Simulation summary

Co₂AgAl(112̄0) (P6̄m2), 5.3 Å film
functional: EAM (force field)
surface formation energy: 1.44 J/m²

ZrSnS₃Te (Cm)
functional: r2SCAN+D3(BJ)
volume: 25.0 Å³/atom